Simulation summary

Formula; Case; Theory; Remark; Result
5-cation-layer CeO2(111) slab (fluorite, Fm-3m) in vacuum; NH substituted for O on both faces, 3 per face per 51 Å² cell; PBEsol on r²SCAN+rVV10 geometries; not checked against measurements; "surface energy σ (mean of both faces, relative to the crystal and free NH3 and H2O at 0 K) 2.05 J/m²; energy relative to the bulk cubic (fluorite, Fm-3m) phase and free NH3 and H2O at 0 K 654.0 meV per cation; E_sub per O replaced by NH (referenced to the clean slab, NH3 consumed, H2O formed, negative if favored) 1.303 eV"
pristine platinum (111) substrate; "C atom (in C5O5W; bonded to O and W; C-O 1.14 Å, C-W 2.05 Å) of the adsorbed product of the step W(CO)6 → W(CO)5* + CO*, adsorbed at an areal density of 0.94/nm²"; r²SCAN on r²SCAN+rVV10 geometries; "the program warned about the relaxation's electronic state; the product may have lower forms"; "Bader charge on C in the ground state 0.88 e; QTAIM charge of C in the presence of the core hole, including the hole's charge 0.23 e; extra electrons in the adsorbate's Bader volumes with the core hole relative to the ground state (overestimate of charge transfer) 0.93"